Q: What does ωB97X-D3(BJ) give for gaseous In(SH)2 (name: bis(sulfanyl)indium)?
A: The center–ligand internuclear distance R(In–S) is 2.399 Å and the θ(S–In–S) is 115 deg.